Calculations on the SiH2(GeH3)-GeH3 + H2O2 reaction in water (Si–Ge bond oxidation, cluster model of SiGe) (multistep oxidation in 1 M etchant with 3 extra explicit solvent waters) with ωB97M-V/SMD//B3LYP-D4 (remark: this method missed its lab check; ωB97M-V's barriers for Ge and SiGe are far above those from measured etch rates) yield a Δ‡G at 25 °C (greatest increase from the reactants or any preceding local minimum) of 129.0 kJ/mol, a log10 of the Eyring rate constant per bond (s⁻¹) at 25 °C and 1 M etchant of -9.8 and a log_10 of the second-order transition-state theory rate constant per bond in M⁻¹ s⁻¹ (25 °C, dilute limit) of -9.8.

Calculations on the Si–N bond-breaking reaction between HF2⁻ and Si(NH2)2-NH in the Si3N4 model ring Si(NH2)2NH(SiH2NH) under aqueous conditions (with 3 extra explicit water molecules and 1 M etchant, via an associative route) with ωB97M-V/C-PCM//B3LYP-D4 (remark: this method missed its lab check; ωB97M-V's Si-N barriers are far below those from measured etch rates) yield a Δ‡G at 25 °C (greatest increase from the reactants or any preceding local minimum) of 53.3 kJ/mol and a log10 of the Eyring rate constant per bond (s⁻¹) at 25 °C and 1 M etchant of 3.5.

With ωB97M-V/SMD//B3LYP-D4, we obtain for the NH3-aided reaction of Si(OH)3-NH2 (SiN cluster model) with liquid water to break the Si-N bond (with 3 extra explicit water molecules and 1 M etchant, via an associative route) (remark: this method missed its lab check; ωB97M-V's Si-N barriers are far below those from measured etch rates) a Δ‡G at 25 °C (greatest increase from the reactants or any preceding local minimum) of 44.3 kJ/mol, a log10 of the Eyring rate constant per bond (s⁻¹) at 25 °C and 1 M etchant of 5.0 and a log_10 of the second-order transition-state theory rate constant per bond in M⁻¹ s⁻¹ (25 °C, dilute limit) of 5.0.

With LC-ωPBE-D3(BJ)/SMD//B3LYP-D4, we obtain for hydrolytic cleavage of the germanium–tellurium bond of the GeTe model compound GeH2(OH)-TeGeH3 by H3O⁺ in aqueous acid (3 additional explicit water molecules, 1 M etchant, associative pathway, not the lowest path found) (remark: this method missed its lab check; probably too high, as the hydronium must stay beside the bond) a Δ‡G at 25 °C (greatest increase from the reactants or any preceding local minimum) of 104.0 kJ/mol.

Calculations on the aqueous cleavage of the Ge-Si bond of Ge(SiH3)(OH)2-SiH3 (a cluster model of SiGe) by H2F3⁻ (3 further explicit waters, etchant at 1 mol/L, direct path with no adduct) with ωB97M-V/SMD//B3LYP-D4 (remark: this method missed its lab check; ωB97M-V's barriers for Ge and SiGe are far above those from measured etch rates) yield a Δ‡G at 25 °C (greatest increase from the reactants or any preceding local minimum) of 136.7 kJ/mol, a log10 of the Eyring rate constant per bond (s⁻¹) at 25 °C and 1 M etchant of -11.2 and a log_10 of the second-order transition-state theory rate constant per bond in M⁻¹ s⁻¹ (25 °C, dilute limit) of -11.2.

With ωB97M-V/SMD//B3LYP-D4, we obtain for the combined attack of HF and H3O⁺ on a WO2(OH)-OWO2OH cluster representing WO3 with W–O bond rupture in aqueous medium (3 extra explicit H2O, [preassociated etchant] = 1 M, via initial coordination of the entering group to the metal) (remark: this method missed its lab check; the metal has fewer neighbors than in many solids, so may react far more easily than its film; the metal may hold too few waters; ωB97M-V's barriers on metals are below measured ones; forms with a further bridge, which can be much lower, were left out) a Δ‡G at 25 °C (greatest increase from the reactants or any preceding local minimum) of 49.0 kJ/mol and a per-bond log10 TST rate (rate in s⁻¹) for 1 M preassociated etchant at T = 25 °C of 4.2.

Calculations on the aqueous-phase reaction of HF and H3O⁺ with the Si cluster model Si(SiH3)2(OH)-SiH3 that breaks the Si–Si bond (microsolvated by 3 additional H2O, c(preassociated etchant) = 1 mol/L, associative path) with ωB97M-V/C-PCM//B3LYP-D4 (remark: this method missed its lab check) yield a Δ‡G at 25 °C (greatest increase from the reactants or any preceding local minimum) of 142.6 kJ/mol and a per-bond log10 TST rate (rate in s⁻¹) for 1 M preassociated etchant at T = 25 °C of -12.2.

With LC-ωPBE-D3(BJ)/SMD//B3LYP-D4, we obtain for rupture of the Si–O bond of Si(OSiH3)2(OH)-OSiH3 (a molecular model of SiO2) by H2PO4⁻-assisted water attack in aqueous medium (3 additional explicit water molecules, 1 M etchant, associative pathway, not the lowest path found) (remark: this method missed its lab check) a Δ‡G at 25 °C (greatest increase from the reactants or any preceding local minimum) of 61.8 kJ/mol.

Calculations on hydrolysis of the Si–O bond in the SiO2 cluster model Si(OSiH3)F2-OSiH3 by H2O in aqueous solution (3 additional explicit water molecules, pure water, associative pathway, not the lowest one found) with LC-ωPBE-D3(BJ)/SMD//B3LYP-D4 (remark: this method missed its lab check) yield a Δ‡G at 25 °C (greatest increase from the reactants or any preceding local minimum) of 43.6 kJ/mol.

Calculations on the aqueous cleavage of the Ga-P bond of Ga(OH)2(H2O)-PH2 (a cluster model of GaP) by OH⁻ (3 further explicit waters, etchant at 1 mol/L, an alternative to the lowest path found, hydrolysis) with LC-ωPBE-D3(BJ)/SMD//B3LYP-D4 (remark: this method missed its lab check; the metal has fewer neighbors than in many solids, so may react far more easily than its film; the metal may hold too few waters; ωB97M-V's barriers on metals are below measured ones) yield a Δ‡G at 25 °C (greatest increase from the reactants or any preceding local minimum) of 94.3 kJ/mol.

With LC-ωPBE-D3(BJ)/SMD//B3LYP-D4, we obtain for the aqueous oxidation of the Si-C bond of Si(OSiH3)3-CH3 (a cluster model of a low-k organosilicate) by H2O2 with F⁻ (+3 explicit H2O, [preassociated etchant] = 1 M, stepwise oxidation) (remark: this method missed its lab check) a Δ‡G at 25 °C (greatest increase from the reactants or any preceding local minimum) of 178.8 kJ/mol and a per-bond log10 TST rate (rate in s⁻¹) for 1 M preassociated etchant at T = 25 °C of -18.5.

Calculations on the combined attack of H3PO4 and H3O⁺ on a Si(OH)2F-OSiH3 cluster representing SiO2 with Si–O bond rupture in aqueous medium (microsolvated by 3 additional H2O, c(preassociated etchant) = 1 mol/L, associative path) with PBE0-D3(BJ)/SMD//B3LYP-D4 (remark: this method missed its lab check) yield a Δ‡G at 25 °C (greatest increase from the reactants or any preceding local minimum) of 60.1 kJ/mol and a per-bond log10 TST rate (rate in s⁻¹) for 1 M preassociated etchant at T = 25 °C of 2.3.

With r²SCAN-D4/SMD//B3LYP-D4, we obtain for HF-mediated In–N bond scission in aqueous [In(OH)3–NH2]⁻ (cluster model for InN in alkaline media) (3 added explicit waters, c(etchant) = 1 mol/L, via initial addition of the new group to the metal) (remark: this method missed its lab check; the metal has fewer neighbors than in many solids, so may react far more easily than its film; the metal may hold too few waters; ωB97M-V's barriers on metals are below measured ones) a Δ‡G at 25 °C (greatest increase from the reactants or any preceding local minimum) of 41.8 kJ/mol and a log10 of the Eyring rate constant per bond (s⁻¹) at 25 °C and 1 M etchant of 5.5.

With r²SCAN-D4/SMD//B3LYP-D4, we obtain for the cleavage of the Y–O bond by aqueous F⁻ in the Y(OH)2(H2O)-OY(OH)2(H2O) cluster model of Y2O3 (3 added explicit waters, c(etchant) = 1 mol/L, via initial addition of the new group to the metal) (remark: this method missed its lab check; the metal has fewer neighbors than in many solids, so may react far more easily than its film; the metal may hold too few waters; ωB97M-V's barriers on metals are below measured ones; forms with a further bridge, which can be much lower, were left out) a Δ‡G at 25 °C (greatest increase from the reactants or any preceding local minimum) of 60.2 kJ/mol and a log10 of the Eyring rate constant per bond (s⁻¹) at 25 °C and 1 M etchant of 2.2.

Calculations on the aqueous cleavage of the Si-H bond of Si(SiH3)(NH2)(OH)-H (a cluster model of silicon with nitrogen) by HF2⁻ (3 further explicit waters, etchant at 1 mol/L, an alternative to the lowest path found, associative path) with ωB97M-V/SMD//B3LYP-D4 (remark: this method missed its lab check) yield a Δ‡G at 25 °C (greatest increase from the reactants or any preceding local minimum) of 78.6 kJ/mol.

With ωB97M-V/SMD//B3LYP-D4, we obtain for HF-mediated hydrolytic Ge–Ge scission of GeH2(GeH3)-GeH3, a cluster model for germanium, in water (adduct-free direct pathway, 1 M etchant, 3 added explicit waters) (remark: this method missed its lab check; ωB97M-V's barriers for Ge and SiGe are far above those from measured etch rates) a Δ‡G at 25 °C (greatest increase from the reactants or any preceding local minimum) of 164.9 kJ/mol, a log10 of the Eyring rate constant per bond (s⁻¹) at 25 °C and 1 M etchant of -16.1 and a log_10 of the second-order transition-state theory rate constant per bond in M⁻¹ s⁻¹ (25 °C, dilute limit) of -16.1.

With r²SCAN-D4/SMD//B3LYP-D4, we obtain for aqueous-phase Zn–O bond scission by HF in the Zn(OH)(H2O)2–OSn(OH)3 cluster model of In-, Ga-, Zn- or Sn-based oxides (IGZO, ITO, etc.) (3 added explicit waters, c(etchant) = 1 mol/L, via initial addition of the new group to the metal) (remark: this method missed its lab check; the metal has fewer neighbors than in many solids, so may react far more easily than its film; the metal may hold too few waters; ωB97M-V's barriers on metals are below measured ones; forms with a further bridge, which can be much lower, were left out) a Δ‡G at 25 °C (greatest increase from the reactants or any preceding local minimum) of 43.5 kJ/mol and a log10 of the Eyring rate constant per bond (s⁻¹) at 25 °C and 1 M etchant of 5.2.

With ωB97M-V/C-PCM//B3LYP-D4, we obtain for the aqueous cleavage of the Si-Br bond of SiH3-Br by water (3 further explicit waters, in pure water, associative path) (remark: this method missed its lab check; rough, as its top isn't a saddle) a Δ‡G at 25 °C (greatest increase from the reactants or any preceding local minimum) of 24.7 kJ/mol and a decadic logarithm of the Eyring–Polanyi rate per bond in s⁻¹ at 25 °C in neat water of 8.5.

Calculations on hydrolytic cleavage of the silicon–nitrogen bond of the SiCN model compound Si(CH3)2(NH2)-NHSiH3 by H3O⁺ in aqueous acid (with 3 extra explicit water molecules and 1 M etchant, via an associative route) with ωB97M-V/SMD//B3LYP-D4 (remark: this method missed its lab check; ωB97M-V's Si-N barriers are far below those from measured etch rates) yield a Δ‡G at 25 °C (greatest increase from the reactants or any preceding local minimum) of 47.1 kJ/mol, a log10 of the Eyring rate constant per bond (s⁻¹) at 25 °C and 1 M etchant of 4.5 and a log_10 of the second-order transition-state theory rate constant per bond in M⁻¹ s⁻¹ (25 °C, dilute limit) of 9.2.

Calculations on the aqueous cleavage of the Si-O bond of Si(OH)2(O⁻)-OSiH3 (a cluster model of SiO2 in an alkali) by HF (with 3 extra explicit water molecules and 1 M etchant, via an associative route) with ωB97M-V/C-PCM//B3LYP-D4 (remark: this method missed its lab check) yield a Δ‡G at 25 °C (greatest increase from the reactants or any preceding local minimum) of 48.4 kJ/mol and a log10 of the Eyring rate constant per bond (s⁻¹) at 25 °C and 1 M etchant of 4.3.

Calculations on the combined attack of HF and H3O⁺ on a SiF3-OSi(OSiH3)3 cluster representing SiO2 with Si–O bond rupture in aqueous medium (extra explicit H2O: 3, etchant: 1 mol/L, preassociated, mechanism: associative, path: alternative to lowest found) with LC-ωPBE-D3(BJ)/SMD//B3LYP-D4 (remark: this method missed its lab check) yield a Δ‡G at 25 °C (greatest increase from the reactants or any preceding local minimum) of 51.1 kJ/mol.

Calculations on H3O⁺-assisted Si–N bond scission by HF in water at a corner Si(NH2)-NH unit of the silicon nitride cage cluster Si4(NH)6 with its remaining corners capped by H (extra explicit H2O: 3, etchant: 1 mol/L, preassociated, mechanism: associative, path: alternative to lowest found) with r²SCAN-D4/SMD//B3LYP-D4 (remark: this method missed its lab check; ωB97M-V's Si-N barriers are far below those from measured etch rates) yield a Δ‡G at 25 °C (greatest increase from the reactants or any preceding local minimum) of 22.6 kJ/mol.

With ωB97M-V/SMD//B3LYP-D4, we obtain for aqueous-phase oxidation by peroxyacetic acid of the Si-Si bond in silicon modeled as a Si(SiH3)3-SiH3 cluster (concerted oxidation with 3 additional explicit waters, etchant concentration 1 mol L⁻¹) (remark: this method missed its lab check) a Δ‡G at 25 °C (greatest increase from the reactants or any preceding local minimum) of 108.0 kJ/mol, a log10 of the Eyring rate constant per bond (s⁻¹) at 25 °C and 1 M etchant of -6.1 and a log_10 of the second-order transition-state theory rate constant per bond in M⁻¹ s⁻¹ (25 °C, dilute limit) of -6.1.

Calculations on the aqueous cleavage of the Si-O bond of Si(OH)-O at a corner of the cube Si8O12, whose other corners bear H (a cluster model of SiO2) by H3PO4 (with 3 extra explicit water molecules and 1 M etchant, via an associative route) with r²SCAN-D4/SMD//B3LYP-D4 (remark: this method missed its lab check) yield a Δ‡G at 25 °C (greatest increase from the reactants or any preceding local minimum) of 73.7 kJ/mol and a log10 of the Eyring rate constant per bond (s⁻¹) at 25 °C and 1 M etchant of -0.1.

With LC-ωPBE-D3(BJ)/SMD//B3LYP-D4, we obtain for the aqueous cleavage of the Al-N bond of Al(OH)2(H2O)-NHAl(OH)2(H2O) (a cluster model of AlN) by NH2OH (by its O) (3 further explicit waters, etchant at 1 mol/L, a path on which the metal first binds the new group) (remark: this method missed its lab check; the metal has fewer neighbors than in many solids, so may react far more easily than its film; the metal may hold too few waters; ωB97M-V's barriers on metals are below measured ones; forms with a further bridge, which can be much lower, were left out) a Δ‡G at 25 °C (greatest increase from the reactants or any preceding local minimum) of 61.9 kJ/mol and a log10 of the Eyring rate constant per bond (s⁻¹) at 25 °C and 1 M etchant of 2.0.

Calculations on Si-O bond breaking in silicon oxynitride (modeled by the cluster Si(NH2)3-OSiH3) by H2O with assistance from H3PO4 in aqueous solution (with 3 extra explicit water molecules and 1 M etchant, via an associative route) with PBE0-D3(BJ)/SMD//B3LYP-D4 (remark: this method missed its lab check; probably overstates the barrier, as another protonated group would leave first) yield an activation free energy at 25 °C (largest rise from the reactants or any earlier minimum, on or off the pathway) of 97.7 kJ/mol and a log10 of the Eyring rate constant per bond (s⁻¹) at 25 °C and 1 M etchant of -4.3.

Calculations on the H3PO4-assisted hydrolysis of the Si–F bond in Si(OH)3-F in aqueous solution (with 3 extra explicit water molecules and 1 M etchant, via an associative route) with PBE0-D3(BJ)/SMD//B3LYP-D4 (remark: this method missed its lab check) yield a Δ‡G at 25 °C (greatest increase from the reactants or any preceding local minimum) of 71.9 kJ/mol and a log10 of the Eyring rate constant per bond (s⁻¹) at 25 °C and 1 M etchant of 0.2.

Calculations on Si-N bond breaking in silicon nitride (modeled by the cluster Si(NH2)2(OH)-NHSiH3) by an aqueous etchant of HF plus H3PO4 (extra explicit H2O: 3, etchant: 1 mol/L, preassociated, mechanism: associative, path: alternative to lowest found) with r²SCAN-D4/SMD//B3LYP-D4 (remark: this method missed its lab check; ωB97M-V's Si-N barriers are far below those from measured etch rates) yield a Δ‡G at 25 °C (greatest increase from the reactants or any preceding local minimum) of 64.8 kJ/mol.

Calculations on the aqueous cleavage of the Si-Si bond of SiH(OH)-SiH2 in the ring SiH(OH)(SiH2)3 (a cluster model of amorphous silicon) by OH⁻ (with 3 extra explicit water molecules and 1 M etchant, via an associative route) with ωB97M-V/C-PCM//B3LYP-D4 (remark: this method missed its lab check) yield a Δ‡G at 25 °C (greatest increase from the reactants or any preceding local minimum) of 45.9 kJ/mol and a log10 of the Eyring rate constant per bond (s⁻¹) at 25 °C and 1 M etchant of 4.8.

With ωB97M-V/SMD//B3LYP-D4, we obtain for the cleavage of the Si–Sn bond by aqueous OH⁻ in the SiH2(OH)-SnH3 cluster model of SiGeSn (with 3 extra explicit water molecules and 1 M etchant, via an associative route) (remark: this method missed its lab check) a Δ‡G at 25 °C (greatest increase from the reactants or any preceding local minimum) of 52.9 kJ/mol, a log10 of the Eyring rate constant per bond (s⁻¹) at 25 °C and 1 M etchant of 3.5 and a log_10 of the second-order transition-state theory rate constant per bond in M⁻¹ s⁻¹ (25 °C, dilute limit) of 6.3.

Calculations on Ge–Si bond oxidation by peracetic acid in water (GeH3–SiH3 cluster model of SiGe) (concerted oxidation with 3 additional explicit waters, etchant concentration 1 mol L⁻¹) with ωB97M-V/C-PCM//B3LYP-D4 (remark: this method missed its lab check; ωB97M-V's barriers for Ge and SiGe are far above those from measured etch rates) yield a Δ‡G at 25 °C (greatest increase from the reactants or any preceding local minimum) of 129.2 kJ/mol and a log10 of the Eyring rate constant per bond (s⁻¹) at 25 °C and 1 M etchant of -9.8.

With ωB97M-V/SMD//B3LYP-D4, we obtain for peracetic acid oxidation of the Ge-H bond of Ge(OH)3-H in water (etchant conc. 1 M, 3 added explicit waters, alternate to the lowest path located, single-step oxidation mechanism) (remark: this method missed its lab check; probably too high, as this functional overestimates saddles with a long O-O bond; ωB97M-V's barriers for Ge and SiGe are far above those from measured etch rates) a Δ‡G at 25 °C (greatest increase from the reactants or any preceding local minimum) of 147.0 kJ/mol.